First-principles data

r2SCAN+rVV10 predicts that the (100) face of C3H3F3NNaO3S (space group Pnma) (HF-terminated, with 2 F beneath) has a γ_surf of 0.08 J/m2. r²SCAN gives the (101) surface of Li2SnF6 (space group P42/mnm) (ending in F over Li) a γ_surf of 0.34 J/m2. r²SCAN gives the (0001) face of CaCuP (space group P6_3/mmc) (terminated by a half-occupied layer of Ca, with CuP beneath) a γ_surf of 1.23 J/m2. r²SCAN gives the (110) surface of Sc4Pd3Cu (space group P4/mmm) (ending in Sc4Pd3Cu over Sc4Pd3Cu) a γ_surf of 1.32 J/m2. r²SCAN gives the (0001) face of Gd2CBr (space group P6_3/mmc) (terminated by a half-occupied layer of Br, with Gd beneath) a γ_surf of 0.42 J/m2. r2SCAN+rVV10 gives the (11-20) surface of wurtzite CdSe (space group P63mc) (ending in CdSe over CdSe) a γ_surf of 0.43 J/m2. r²SCAN predicts that the (010) face of Mn5Ge2 (space group Ibam) (terminated by a half-occupied layer of Mn, with Mn and Ge beneath) has a γ_surf of 1.36 J/m2. r²SCAN predicts that the (100) face of Ca5Au2 (space group C2/c) (Ca-terminated, with Au beneath) has a γ_surf of 0.57 J/m2. r²SCAN predicts that the (101) face of CrAu4 (space group I4/m) (terminated by a half-occupied layer of Cr, with Au beneath) has a γ_surf of 1.27 J/m2. r²SCAN gives the (110) face of FeSi-type PdGa (Ga-terminated, with PdGa beneath) a γ_surf of 1.32 J/m2. r²SCAN gives the (110) surface of Cu6SnWSe8 (space group F-43m) (ending in half a plane of Cu4Se4 over Cu2SnWSe4) a γ_surf of 0.29 J/m2. r²SCAN predicts that the (010) surface of TiFeSi (space group Amm2) (ending in Ti over Si) has a γ_surf of 2.74 J/m2. r2SCAN+rVV10 predicts that the (100) surface of GeSe2 (space group Fdd2) (ending in half a plane of Ge over Se) has a γ_surf of 0.52 J/m2. r²SCAN predicts that the (01-12) face of YMg2Ni9 (space group R-3m) (terminated by 3 Ni, with Mg beneath) has a γ_surf of 1.96 J/m2. r²SCAN predicts that the (112) face of scheelite-type LiScF4 (F-terminated, with F and F beneath) has a γ_surf of 0.54 J/m2. r2SCAN+rVV10 predicts that the (10-11) face of Ba2CaTe3 (space group P-3m1) (terminated by a half-occupied layer of Ca, with Te beneath) has a γ_surf of 0.59 J/m2. r²SCAN predicts that the (10-11) face of Nb5Si3B (space group P6_3/mcm) (terminated by a half-occupied layer of Nb2B, with NbSi beneath) has a γ_surf of 2.61 J/m2. r²SCAN gives the (101) face of HoPd2Ge2 (space group I4/mmm) (terminated by a half-occupied layer of Ho, with Pd beneath) a γ_surf of 1.30 J/m2. r2SCAN+rVV10 predicts that the (11-1) face of C10H8CoN2S2 (space group C2/c) (terminated by H (out of CoH), with C, N, H (out of CH), C, a half-occupied layer of C, H, C (out of CH), C, C4H4S2, CN, H, Co (out of CoH) and CoH beneath) has a γ_surf of 0.41 J/m2. r2SCAN+rVV10 predicts that the (100) face of Ag2GeTe2Se (space group Cmc2_1) (Te-terminated, with Ag beneath) has a γ_surf of 0.24 J/m2. r2SCAN+rVV10 gives the (100) face of La6P2Se3S (space group C2/m) (La2PSe-terminated, with La2SeS beneath) a γ_surf of 0.83 J/m2. r²SCAN predicts that the (0001) face of HfRh4Al3 (space group R-3m) (terminated by a half-occupied layer of Hf, with Rh beneath) has a γ_surf of 2.27 J/m2. r²SCAN gives the (101) face of Y5Cu3 (space group P4/mmm) (terminated by a half-occupied layer of Cu, with Cu and Y beneath) a γ_surf of 1.30 J/m2. r²SCAN gives the (111) face of V3Sn (space group Pm-3n) (terminated by a half-occupied layer of Sn, with 3 V beneath) a γ_surf of 2.17 J/m2. r²SCAN predicts that the (110) face of Sc6Al2O (space group Fm-3m) (terminated by a half-occupied layer of Sc, with Sc2Al2O beneath) has a γ_surf of 1.61 J/m2. r²SCAN predicts that the (100) face of La2Ir3Sb4 (space group Pnma) (terminated by a half-occupied layer of La, with Sb beneath) has a γ_surf of 0.94 J/m2. r2SCAN+rVV10 gives the (010) face of CsSeCN (space group Pnma) (CsSeCN-terminated, with CsSeCN beneath) a γ_surf of 0.19 J/m2. r²SCAN gives the (100) face of LaIr2GaP (space group P4/nmm) (LaIr2GaP-terminated, with LaIr2GaP beneath) a γ_surf of 1.12 J/m2. r²SCAN predicts that the (100) face of tetragonal YOF (space group P4/nmm) (YOF-terminated, with YOF beneath) has a γ_surf of 1.17 J/m2. r²SCAN gives the (101) face of PrRu2P2 (space group I4/mmm) (P-terminated, with Ru beneath) a γ_surf of 1.65 J/m2. r²SCAN predicts that the (001) face of Mg3PdGa3 (space group C2/m) (MgGa-terminated, with Ga beneath) has a γ_surf of 0.85 J/m2. r2SCAN+U gives the (001) face of monoclinic CoV2O6 (O-terminated, with V beneath) a γ_surf of 0.60 J/m2.